First-principles data

| crystal | case | functional | remark | result |
|---|---|---|---|---|
| otherwise H-passivated 4H-SiC(000-1) | reaction SiH2Cl2(g) → SiHCl2* + H* (dissociative adsorption) at two neighbouring top atoms (bare C and bare C), in-plane supercell area 0.98 nm² | rev-vdW-DF2//r2SCAN+rVV10 | r2SCAN+rVV10 missed its lab check on barriers; a spin crossing wasn't calculated; its electronic state is in doubt | activation barrier (from the adsorbed state) 0.08 eV; transition-state energy (relative to the separated reactants) -0.31 eV; reverse barrier 4.21 eV; overall barrier (largest rise from any state to a later one) 0.08 eV |
| clean NiAl(110) | reaction [C6H6N]* + Hf(NMe2)4 → NMe2* + [C6H6N]Hf(NMe2)3 (Hf(NMe2)4 = tetrakis(dimethylamido)hafnium) at a full inhibitor layer of aniline (bound by aniline → C6H6N* + ½ H2; 4.3 per nm²), less one molecule per cell,, in-plane cell area 0.92 nm² | rev-vdW-DF2//r2SCAN+rVV10 | not checked against measurements; crowded by its periodic images; from a constrained structure, not a true saddle | activation barrier (from the adsorbed state) 2.06 eV |
| SiO<sub>2</sub>(101) surface in the α-cristobalite phase with a silanol number of 4.9 OH/nm² (single silanols) | etch step (*O)3Si(OCH3) + H2O(g) → (*O)2Si(OCH3)(OH) + *OH (H2O breaking the Si-O back bond), A<sub>cell</sub> = 1.63 nm² | rev-vdW-DF2//r2SCAN+rVV10 | r2SCAN+rVV10 missed its lab check on barriers | activation barrier (from the adsorbed state) 1.75 eV; transition-state energy (relative to the separated reactants) 1.08 eV; reverse barrier 0.40 eV |
| amorphous Al<sub>2</sub>O<sub>3</sub> with 7.2 OH/nm² | reaction O-H* + Mo(NtBu)2(NMe2)2 → O-Mo(NtBu)2(NMe2)* + HNMe2 (Mo(NtBu)2(NMe2)2 = bis(tert-butylimido)bis(dimethylamido)molybdenum) at a full inhibitor layer of acetylacetone (enol) (bound by Hacac + OH* → C5H7O2* + H2O; 3.6 per nm²), in-plane cell area 1.11 nm² | ωB97M-V//r2SCAN+rVV10 | not checked against measurements; a surface atom is drawn up, over an unknown barrier; an unconfirmed saddle; crowded by its periodic images; one patch of a glass that a learned potential made; the slab has a lower form | activation barrier (from the adsorbed state) 1.57 eV |
| amorphous TiO<sub>2</sub> with 4.1 OH/nm² | reaction C6H11O* + H2O → C6H12O + OH* at a full inhibitor layer of 3-hexyne (bound by hexyne + H* → C6H11*; 2.7 per nm²), in-plane cell area 1.46 nm² | optB88-vdW//r2SCAN+rVV10 | r2SCAN+rVV10 missed its lab check on layers' densities and losses; one patch of a glass that a learned potential made | activation barrier (from the adsorbed state) 0.93 eV; transition-state energy (relative to the separated reactants) 0.14 eV; reaction energy (from the separated reactants to the adsorbed products) -0.13 eV; reaction energy (from the separated reactants to the separated products) 0.70 eV; desorption energy of the gaseous product 0.83 eV |
| amorphous HfO<sub>2</sub> with 6.7 OH/nm² | reaction [C5H7O2]* + Ru(EtCp)2 → EtCp* + [C5H7O2]Ru(EtCp)* (Ru(EtCp)2 = bis(ethylcyclopentadienyl)ruthenium) at a full inhibitor layer of acetylacetone (enol) (bound by Hacac + OH* → C5H7O2* + H2O; 3.3 per nm²), less one molecule per cell,, in-plane cell area 1.19 nm² | optB88-vdW//r2SCAN+rVV10 | not checked against measurements; crowded by its periodic images; from a constrained structure, not a true saddle; one patch of a glass that a learned potential made | activation barrier (from the adsorbed state) 4.96 eV |
| otherwise H-covered Si(001)-2×1, strained by −3.0% in its plane | reaction Cl* + H* → HCl(g) (recombinative desorption) with one atom from each of two neighbouring top atoms that aren't dimerised (SiH-Cl and SiH-H), 2.22 nm² cell | rev-vdW-DF2//r2SCAN+rVV10 | r2SCAN+rVV10 missed its lab check on barriers; a lower path may exist | activation barrier 1.89 eV; reverse barrier (from the adsorbed products) 1.21 eV |
| Ru(0001) + 8.9 F nm⁻² (terrace) | etch step *RuF3 + *F → RuF4(g) (the Ru is an adatom, and takes F from the terrace), 1.01 nm² slab cell | RPBE//r2SCAN+rVV10 | not checked against measurements; the path was followed in a higher electronic state | activation barrier (from the start of the path) 0.03 eV; reverse barrier (from the adsorbed products) 0.43 eV |
| hydroxylated monoclinic ZrO2(-111), with 4.5 bridging OH per nm² | reaction O-H* + O-Zr(NEtMe)3* → (O)2Zr(NEtMe)2* + HNEtMe (later ligand exchange; following O-H* + Zr(NEtMe)4 → O-Zr(NEtMe)3* + HNEtMe; the grafted Zr is bonded to two O of the surface), 1.33 nm² cell | ωB97M-V//r2SCAN+rVV10 | r2SCAN+rVV10 missed its lab check on barriers | activation barrier 1.36 eV; reverse barrier (from the adsorbed products) 0.63 eV |
| β-Si<sub>3</sub>N<sub>4</sub>(0001) slab carrying 6.0 OH and 6.0 NH surface groups per nm² | reaction O-H* + Ru(EtCp)(NC4H4) → O-Ru(EtCp)* + pyrrole (Ru(EtCp)(NC4H4) = (ethylcyclopentadienyl)(pyrrolyl)ruthenium), in-plane cell area 1.50 nm² | ωB97M-V//r2SCAN+rVV10 | r2SCAN+rVV10 missed its lab check on barriers; the slab has a lower form | activation barrier (from the adsorbed state) 1.29 eV; transition-state energy (relative to the separated reactants) 0.22 eV |
| amorphous MoO3 with 4.1 OH per nm² (a model of molybdenum's native oxide) | reaction O-H* + MoO2(acac)2 → O-MoO(OH)(acac)2* (MoO2(acac)2 = bis(acetylacetonato)dioxomolybdenum), 1.46 nm² cell | rev-vdW-DF2//r2SCAN+rVV10 | r2SCAN+rVV10 missed its lab check on barriers; from a constrained structure, not a true saddle; one patch of a glass that a learned potential made | activation barrier (from the adsorbed state) 0.69 eV; transition-state energy (relative to the separated reactants) -0.87 eV |
| H-covered GaN(0001)-2×2 with N adatoms | reaction B(C2H5)3(g) + H* → B(C2H5)2* + C2H6(g) (exchange with a surface group; the molecule's C atom bonds to the surface group's H atom, and the rest of the molecule stays on the surface) at a surface N adatom, 1.05 nm² cell | rev-vdW-DF2//r2SCAN+rVV10 | not checked against measurements; a higher saddle may lie on the way | activation barrier (from an intermediate) 1.43 eV; transition-state energy (relative to the separated reactants) -0.42 eV; reverse barrier (from an intermediate) 1.69 eV |
| bare TiN(100) | reaction [C4H9O3P]H* + MoF6 → [C4H9O3P]MoF5* + HF at a full inhibitor layer of butylphosphonic acid (bound by BuPO3H2 → PC4H10O3* + ½ H2; 5.6 per nm²), 1.78 nm² cell | rev-vdW-DF2//r2SCAN+rVV10 | not checked against measurements; from a constrained structure, not a true saddle; its electronic state is in doubt; the adsorbed precursor is ionized, so this holds only at about one per cell | activation barrier (from the adsorbed state) 4.53 eV |
| amorphous silicon oxycarbide with 9% C and no H (modelled as Si42C10O64) | reaction Si-O + H2O → Si-OH + H-O of one molecule with one Si-O bond, at one 1.67 Å bond picked for a low transition state, with the attacked Si bonded to 4 O, and the leaving O to 2 Si at an angle of 133° to the bond | rev-vdW-DF2 on r2SCAN+rVV10 geometries | barely checked against measurements; the glass is a bond-switching model; other bonds change too; probably about 0.2 eV too low, to judge by coupled cluster on molecules; includes the molecule's move from another atom, where it may react more easily | activation barrier (from the molecule's lowest state beside the bond) 0.74 eV |
| otherwise clean Si(001)-2×1, with its top layer of Ge | reaction PHC(CH3)3* → PC(CH3)3* + H* (decomposition of an adsorbed fragment; the group's H moves to a surface Ge atom that is three or more bonds from its site, and its P atom bonds to a surface Ge atom that is two bonds from its site) at the two atoms of one dimer (Ge-PHC(CH3)3 and Ge-H), 2.36 nm² cell | RPBE//r2SCAN+rVV10 | r2SCAN+rVV10 missed its lab check on barriers | activation barrier 1.20 eV; reverse barrier 0.87 eV |
| bare Mo(110) | reaction C4H10N* → C4H9N + H* at a full inhibitor layer of butylamine (bound by BuNH2 → C4H10N* + ½ H2; 5.9 per nm²), 1.54 nm² cell | rev-vdW-DF2//r2SCAN+rVV10 | r2SCAN+rVV10 missed its lab check on layers' densities and losses; a lower path may exist | activation barrier 0.92 eV |
| Si(001)-(2×1) with spectator H adatoms and a single Sb atom in the closest equivalent top-layer site without a direct bond to the reaction site | reaction SiH2Cl2(g) → SiH2Cl* + Cl* (dissociative adsorption) at the two atoms of one dimer (bare Si and bare Si), Sb not H-terminated, 2.36 nm² slab cell | r2SCAN+rVV10 | this method missed its lab check on barriers | activation barrier (from the adsorbed state) 0.05 eV; transition-state energy (relative to the separated reactants) -0.37 eV; reverse barrier 2.07 eV; overall barrier (largest rise from any state to a later one) 0.05 eV |
| fluorinated wz-ZnO(10-10), 11.9 F nm⁻² | ligand transfer F* + SiHCl(CH3)2 → Cl* + SiHF(CH3)2, which hands Cl to a top Zn atom (originally bonded to 4 F and 1 O), 1.34 nm² slab cell | RPBE//r2SCAN+rVV10 | r2SCAN+rVV10 missed its lab check on barriers; a lower path may exist; the surface is metastable, as it has a lower form | activation barrier (from the adsorbed state) 0.60 eV; transition-state energy (relative to the separated reactants) 1.09 eV; reverse barrier (from the adsorbed products) 0.73 eV; overall barrier (largest rise from any state to a later one, desorption included) 1.09 eV |
| otherwise unpassivated GaAs(110) surface | reaction CH3* + H* → CH4(g) (recombinative desorption) at two top atoms that surface each other across a trough (Ga-CH3 and As-H), in-plane supercell area 1.35 nm² | HSE06-D3(BJ)//r2SCAN+rVV10 | r2SCAN+rVV10 missed its lab check on barriers | activation barrier 1.17 eV; reverse barrier (from the adsorbed products) 1.93 eV |
| otherwise H-terminated Ge(110) | reaction H2S(g) → SH* + H* (dissociative adsorption) at two bonded surface atoms (bare Ge and bare Ge), in-plane supercell area 1.36 nm² | HSE06-D3(BJ)//r2SCAN+rVV10 | r2SCAN+rVV10 missed its lab check on barriers | activation barrier (from the adsorbed state) 0.51 eV; transition-state energy (relative to the separated reactants) -0.30 eV; reverse barrier 1.62 eV |